DFT results

compound, symmetry, method, result
orthorhombic Pt₆CuAl₅, "Immm, orthorhombic", DFT (r2SCAN), density of states at the Fermi level with spin-orbit coupling 0.27 per eV per atom; cohesive energy Ec including the spin-orbit interaction 5.30 eV atom⁻¹
SrEuAu2P2, P-3m1, DFT (r2SCAN), density of states at the Fermi level with spin-orbit coupling 0.24 per eV per atom
NbNiPt5, P4/mmm, DFT (r2SCAN), density of states at the Fermi level with spin-orbit coupling 0.67 per eV per atom; cohesive energy Ec including the spin-orbit interaction 5.64 eV atom⁻¹
orthorhombic La₃ScSn₂, "Immm, orthorhombic", DFT (r2SCAN), density of states at the Fermi level with spin-orbit coupling 0.72 per eV per atom
trigonal Mn₂PtTe₆, "P3̄1m, trigonal", r²SCAN+rVV10, density of states at the Fermi level with spin-orbit coupling 0.36 per eV per atom
rhombohedral Y₈Sb₄AsSe₃, "R3̄m, rhombohedral", r²SCAN+rVV10, density of states at the Fermi level with spin-orbit coupling 0.33 per eV per atom
orthorhombic Sc₃CoIr₂, "Cmmm, orthorhombic", DFT (r2SCAN), density of states at the Fermi level with spin-orbit coupling 0.23 per eV per atom; cohesive energy Ec including the spin-orbit interaction 5.76 eV atom⁻¹
trigonal Mg₆Pt₂Au, "P3̄m1, trigonal", DFT (r2SCAN), density of states at the Fermi level with spin-orbit coupling 0.32 per eV per atom
Ca3AuAl3Sn2, P-62m, DFT (r2SCAN), density of states at the Fermi level with spin-orbit coupling 0.17 per eV per atom
orthorhombic TaRuAs, "Pnma, orthorhombic", DFT (r2SCAN), density of states at the Fermi level with spin-orbit coupling 0.23 per eV per atom
tetragonal YIr₃P, "I4mm, tetragonal", DFT (r2SCAN), density of states at the Fermi level with spin-orbit coupling 0.54 per eV per atom; cohesive energy Ec including the spin-orbit interaction 6.19 eV atom⁻¹
monoclinic Nb₂Te, "C2/m, monoclinic", DFT (r2SCAN), density of states at the Fermi level with spin-orbit coupling 0.49 per eV per atom
Mn2Pt6Zn, P42/mnm, DFT (r2SCAN), density of states at the Fermi level with spin-orbit coupling 0.53 per eV per atom; cohesive energy Ec including the spin-orbit interaction 4.81 eV atom⁻¹
tetragonal FeIr₂Al₃, "P4/mmm, tetragonal", DFT (r2SCAN), density of states at the Fermi level with spin-orbit coupling 0.27 per eV per atom; cohesive energy Ec including the spin-orbit interaction 5.44 eV atom⁻¹
tetragonal Y₂Pd₄AuGe₃, "P4̄m2, tetragonal", DFT (r2SCAN), density of states at the Fermi level with spin-orbit coupling 0.63 per eV per atom
CuRhTe4, P2/m, r²SCAN+rVV10, density of states at the Fermi level with spin-orbit coupling 0.35 per eV per atom